Computed values

| compound | space group | method | result |
|---|---|---|---|
| monoclinic BaBiGaO4 | P21/m, monoclinic | r2SCAN | calculated direct gap E_g^dir 3.37 eV; calculated band gap with SOC 3.20 eV |
| rhombohedral Mg2Pd4AuSb | R-3m, rhombohedral | r2SCAN | antimony 5p occupation number per atom 3.7; Sb 5p-band center vs. E_F (occupied states) -4.30 eV |
| LiInF4 | Pbcn | r2SCAN | density-of-states mass of conduction electrons 0.59 m0; effective conduction band density of states (300 K) 1.1e+19 cm⁻³; energy separation to the next conduction band 0.76 eV; m_h* 9.7 m0; hole density-of-states effective mass 11 m0; N_v at 300 K 9.6e+20 cm⁻³ |
| monoclinic C10H17NO3 | P21, monoclinic | r2SCAN+rVV10 shifted to the HSE06 gap | direct-transition absorption onset at α = 1 × 10⁴ cm⁻¹ 6.64 eV; calculated absorption edge offset above E_g 0.28 eV; direct-transition absorption onset at α = 10 × 10⁴ cm⁻¹ 6.84 eV; coefficient of direct absorption for 589 nm light 0.00 per μm; limiting efficiency of a 0.5-micrometre-thick solar cell based on the direct absorption spectrum 0.0 % |
| triclinic C24H18N6O2 | P-1, triclinic | r2SCAN+rVV10 | minimum hydrogen–nitrogen bond distance d_min 1.02 angstrom; minimum carbon–hydrogen bond distance d_min 1.08 angstrom; minimum carbon–oxygen bond distance d_min 1.23 angstrom; shortest N–N distance 1.26 angstrom; minimum carbon–nitrogen bond distance d_min 1.33 angstrom; shortest C–C distance 1.38 angstrom |
| tetragonal Ni7AlSb2As2 | I4/mmm, tetragonal | r2SCAN | minimum nickel–arsenic bond distance d_min 2.30 angstrom; minimum nickel–aluminum bond distance d_min 2.50 angstrom; shortest Ni–Ni distance 2.50 angstrom; minimum nickel–antimony bond distance d_min 2.58 angstrom |
| trigonal La2Zn2InGa | P3m1, trigonal | r2SCAN | average Bader volume of La 24.0 Å³; average Bader volume of Zn 21.8 Å³; average Bader volume of In 29.5 Å³; average Bader volume of Ga 25.9 Å³ |
| monoclinic Cs3CePm2S6 | C2/m, monoclinic | r2SCAN+rVV10 | minimum promethium–sulfur bond distance d_min 2.85 angstrom; minimum cerium–sulfur bond distance d_min 2.87 angstrom; minimum cesium–sulfur bond distance d_min 3.48 angstrom |
| tetragonal AgGaSnSe4 | I-4, tetragonal | r2SCAN+rVV10 | calculated smallest direct gap including spin–orbit coupling (SOC) 1.11 eV |
| rhombohedral SrAg3S3 | R-3, rhombohedral | r2SCAN | imaginary part of the interband dielectric function at 3 eV 0.91; imaginary part of the interband dielectric function at 5 eV 5.3 |
| monoclinic Ac2CuCoO6 | C2/m, monoclinic | r2SCAN+U shifted to the HSE06 gap | calculated absorption edge offset above E_g 0.84 eV; direct-transition absorption onset at α = 10 × 10⁴ cm⁻¹ 2.09 eV |
| rhombohedral AgReF6 | R-3, rhombohedral | HSE06 | calculated direct gap E_g^dir 1.78 eV |
| Pt5Cu3 | P1 | r2SCAN | DOS at the Fermi level (SOC included) 0.83 per eV per atom; cohesive energy with SOC 4.79 eV/atom |
| LaMg2In | F-43m | r2SCAN | minimum lanthanum–indium bond distance d_min 3.24 angstrom; shortest Mg–Mg distance 3.24 angstrom |
| orthorhombic Mo2O4(P2O7) | Pnma, orthorhombic | r2SCAN | dE_g/dP -4.6 meV/GPa; calculated dE_g/d ln V 0.11 eV; calculated direct-gap volume deformation potential a_V 0.31 eV; bulk modulus of elasticity 24.6 GPa |
| La2NiRh2Si3 | Amm2 | r2SCAN | color coordinate L* 74; a* value 0.00; CIELAB yellow-blue coordinate b* 2; chroma in the CIE L*a*b* colour space 2 |